DFT results

Q: What does r2SCAN-D4/SMD//B3LYP-D4 with no outer waters give for the aqueous conversion of [Cu(C4H5O6)(H2O)5]⁺ (octahedral, doublet, ligand bound by 1 carboxyl O, protonated at alcohol O ×2 and carboxyl O) to [Cu(C4H5O6)(H2O)3]⁺ (octahedral, doublet, ligand bound by 1 alcohol OH and 2 carboxyl O, protonated at alcohol O, carboxyl O and coordinated alcohol O) (balanced by liquid water; ligand, in any protonation state: L-tartrate) (remark: not checked against measurements)?
A: The standard Gibbs energy change at 25 °C is 2.9 kJ/mol.